SCAN run on Si4 Ti3 Zr1 (Pm) (remark: doubtful: it includes the strain energy of another functional's geometry) finished: formation enthalpy = -0.80 eV/atom
PBE run on O6 Sr2 Ti1 Zr1 (P4/mmm) (remark: doubtful: it includes the strain energy of another functional's geometry) finished: formation enthalpy = -3.39 eV/atom
r2SCAN run on C4 Ge1 Nb2 Si3 (R3m) (remark: doubtful: it includes the strain energy of another functional's geometry) finished: formation enthalpy = 0.00 eV/atom
PET-MAD-S 1.6 (machine-learned potential) run on Hg1 Pb1 Se2 (P4/mmm) finished: formation enthalpy = -0.37 eV/atom